* CuAuBr4 (C2/c): r²SCAN+rVV10 quadrupole coupling size (Au) 49.2 MHz, highest NQR line (Au) 27.8 MHz
* hexagonal BiPO4 (P3121): r²SCAN electron polaron mass 4.7 m_e
* Pd8PtBi2 (Immm): r²SCAN field gradient Vzz (Pt) 2.35 ×10²¹ V/m², field gradient's asymmetry (Pt) 0.06
* Na2AgICl6 (No. 1): r²SCAN+rVV10 shifted to the HSE06 gap direct absorption at 589 nm 19 per μm
* TiNb6Au (No. 38): r²SCAN field gradient Vzz (Au) 25.8 ×10²¹ V/m², field gradient's asymmetry (Au) 0.05
* pyrite-type NiS2 (Pa-3): GGA-PBE (remark: in its own antiferromagnetic order) net magnetic moment 0.0 μB/atom
* RaIrF6 (R-3): r²SCAN sizes of spin moments (with spin-orbit coupling, Ir) 0.03 μB, net spin moment (with spin-orbit coupling) 0.05 μB per formula unit
* Bi3AsS6 (No. 11): r²SCAN+SOC (remark: The undoped crystal's own electrons and holes change the coefficient by 10 μV/K or more up to 10¹⁸ per cm³ at 600 K and up to 10²⁰ at 900 K, and the second set's often at heavier doping and lower temperature too. Those values, of which some even have their sign reversed, hang on the gap, and on giving electrons and holes the same relaxation time. r2SCAN usually makes a gap too narrow. HSE06 gives these bands a gap of 0.95 eV) undoped conductivity over relaxation time (best conducting, 300 K) 7.5e-05 ×10¹⁸ per Ω m s, undoped conductivity over relaxation time (second, 300 K) 1.4e-05 ×10¹⁸ per Ω m s
* Ag4(SO4)Te (P213): HSE06+SOC undoped Seebeck coefficient (900 K) -891 μV/K
* Sc4RuAl (No. 216): r²SCAN electrons outside the atoms per formula unit 0.09
* YCu3S3 (No. 148): GW (G₀W₀@r²SCAN) calculated least direct gap 2.51 eV, calculated band gap with spin-orbit coupling 2.31 eV, calculated least direct gap with spin-orbit coupling 2.50 eV; vs experiment: YCu3S3 (trigonal, P-3): band gap 1.78 eV (conductivity)
* γ-calcium sulfate (No. 180), for T = 600 K: r²SCAN four phonon percent of heat carrying phonons scattering 19, tunnelling percent of conductivity 33
* ZrTiNb (No. 6): r²SCAN calculated band gap 0.0 eV
* SrIrAs (No. 198), iridium-193 Mössbauer spectra: r²SCAN quadrupole splitting (Ir) 3.76 mm/s, field gradient Vzz (Ir) 24.4 ×10²¹ V/m², field gradient's asymmetry (Ir) 0.00
* TiGeTe6 (C2/m), electrons: r²SCAN+SOC (remark: The undoped crystal's own electrons and holes change the coefficient by 10 μV/K or more up to 10¹⁹ per cm³ at 600 K and up to 10²⁰ at 900 K, and the second set's often at heavier doping and lower temperature too. Those values hang on the gap, and on giving electrons and holes the same relaxation time. r2SCAN usually makes a gap too narrow. HSE06 gives these bands a gap of 0.48 eV) Seebeck coefficient at 900 K (doping 1e+18 per cm³) -19 μV/K
* BaIrB (No. 64): r²SCAN quadrupole coupling size (Ir) 1062 MHz, highest NQR line (Ir) 535 MHz
* RbCr5O8 (No. 12): r²SCAN Neel temperature 88 K, mean field temperature 334 K, Curie Weiss temperature -271 K
* AgGaS2 (silver gallium sulfide) (No. 33): r²SCAN hole polaron mass 1.1 m_e
* SrBiMn2O6 (I4mm): r²SCAN Curie temperature 418 K, mean field temperature 505 K, Curie Weiss temperature 505 K, magnon bandwidth 123 meV, spin wave stiffness 384 meV Å², exchange stiffness 9.2 pJ/m
* CuAu-ordered GaAlN2: r²SCAN rms displacement at 298 K (Ga, c) 0.056 Å, rms displacement at 298 K (Ga, perpendicular to c) 0.056 Å, rms displacement at 298 K (Al, c) 0.057 Å, rms displacement at 298 K (Al, perpendicular to c) 0.056 Å, rms displacement at 298 K (N, c) 0.060 Å, rms displacement at 298 K (N, perpendicular to c) 0.060 Å
* BaLaAuTe2Se (Cmcm): r²SCAN+SOC (remark: The undoped crystal's own electrons and holes change the coefficient by 10 μV/K or more up to 10¹⁸ per cm³ at 900 K, and the second set's often at heavier doping and lower temperature too. Those values hang on the gap, and on giving electrons and holes the same relaxation time. r2SCAN usually makes a gap too narrow. HSE06 gives these bands a gap of 1.31 eV) undoped Seebeck coefficient (a, 600 K) -20 μV/K
* Y3RhPt2InSn2 (No. 38): r²SCAN field gradient's asymmetry (Sn) 0.13
* WGe2 (tungsten digermanide) (No. 62), holes in the valence band: r²SCAN+SOC (remark: The undoped crystal's own electrons and holes change the coefficient by 10 μV/K or more up to 10²¹ per cm³ at 300 K, up to 10²¹ at 600 K and up to 10²¹ at 900 K, and the second set's often at heavier doping and lower temperature too. Those values hang on the overlap, and on giving electrons and holes the same relaxation time. HSE06 gives these bands no gap) Seebeck coefficient at 300 K (doping 1e+18 per cm³) 7 μV/K
* antifluorite magnesium plumbide, holes in the valence band: HSE06+SOC Seebeck coefficient at 600 K (doping 1e+20 per cm³) -29 μV/K